Simulation summary

ordered InP0.5As0.5 (No. 156); DFT (LDA); volume 26.3 Å³/atom